First-principles data

With rev-vdW-DF2, we obtain for C2H5 adsorbed on Ir(111) precovered with 3.1 acac per nm² (1.61 nm² cell, acac: acetylacetonate) (remark: this method missed its lab check on clean surfaces; the layer rearranges into a higher form than its reference, and a lower one may exist; the layer has a lower arrangement that the search missed; the search may have missed a lower arrangement of the layer) a formation energy (against CH4(g) and H2(g)) of 1.42 eV. With optB88-vdW//rev-vdW-DF2, we obtain for C$_{6}$H$_{6}$-precovered Mo(110) (1.7 C$_{6}$H$_{6}$ per nm²) with adsorbed CH$_{3}$CHOH (1.75 nm² cell) (remark: the same calculation in rev-vdW-DF2 missed its lab check on clean surfaces) a formation energy (against CH4(g), H2O(g) and H2(g)) of 1.25 eV. With HSE06, we obtain for interstitial B near the interface of amorphous Al2O3 on amorphous InGa3Zn2O8 (1.4 Å into the amorphous InGa3Zn2O8 from interface 2, bonded to 4 O at charge +3, bonded to 1 Ga + 2 O at charge +1, Fermi level at the VBM of amorphous InGa3Zn2O8, against α-rhombohedral B) (remark: one site in one model; includes a wider rearrangement of the stack; the defect moves or rebonds away from this site; not checked against measurements) a formation energy (charge +1) of -3.66 eV. With rev-vdW-DF2, we obtain for NH$_{2}$ on Al/Co-terminated CoAl(110) with 3.3 preadsorbed I atoms/nm² (0.91 nm² cell) (remark: this method missed its lab check on clean surfaces) a formation energy (against NH3(g) and H2(g)) of -0.74 eV and a change in adsorption energy from the clean surface (positive if weaker) of -0.12 eV.